Calculated properties

With PBEsol, we obtain for FeInMn2 in F-43m, #216 (remark: not the ground state) a magnetization M of 1.75 μ_B/atom.

Calculations on CeO4Sn in P4/mmm, #123 (-1.5% (001) biaxial strain) with HISS yield a calculated band-gap energy of 3.03 eV.

With HSE06, we obtain for MoNa2O2Se2 in C2/c, #15 (remark: doubtful: it relaxed to a cell whose proportions differ from the given one's by over 8%) a calculated minimum direct energy gap of 2.468 eV, a harmonic average of the effective mass of holes over crystal directions of 1.463 m0, a polycrystalline shear modulus in the Voigt-Reuss-Hill approximation of 7.51 GPa, a Hill-averaged Young's modulus of 19.71 GPa, a Hill-averaged Poisson ratio of 0.311 and an isotropic aggregate V_P of 2.882 km/s.

With AM05+SOC, we obtain for CMgZr2 in P63/mmc, #194 a mean density of states in a window of roughly ±0.2 eV centred on E_F of 0.774 states/eV per atom.

Calculations on Sr2Ag in I4/mmm (on the lattice of Ba2Ag) with HSE06 (remark: doubtful) yield a mean density of states in a window of roughly ±0.2 eV centred on E_F of 0.847 states/eV per atom.

With r2SCAN, we obtain for Be5CdTe6 in P31m, #157 a mean atomic volume of 24.4 A^3/atom.

Calculations on Rb4Sb2Zn in R-3m, #166 with PBEsol yield a formation energy of -0.40 eV/atom.

Calculations on wurtzite cadmium selenide with WC yield a calculated minimum direct energy gap of 0.515 eV. Experiment gives CdSe (P63mc) a band gap of 1.73 eV (bulk).

Calculations on CaMgLi in I4mm with PBEsol yield a stiffness matrix element C13 of 17.46 GPa, a stiffness matrix element C33 of 32.03 GPa, a stiffness matrix element C44 of 17.26 GPa, an unscreened plasma energy averaged over polarisation directions of 4.649 eV, a ħω_p,ab of 4.790 eV and a Drude ħω_p (c-axis component) of 4.353 eV.

With PBEsol, we obtain for SrSbO3 in R-3 a static k value of 46.7.

With r2SCAN+SOC, we obtain for AgAu2Cu2 in C2/c, #15 a mean density of states in a window of roughly ±0.2 eV centred on E_F of 0.265 states/eV per atom.

Calculations on CdIn2O6Si in R3, #146 (+1.5% (0001) biaxial strain) with r2SCAN yield an out-of-plane strain ε_⊥ for the (0001) orientation of -1.243 %.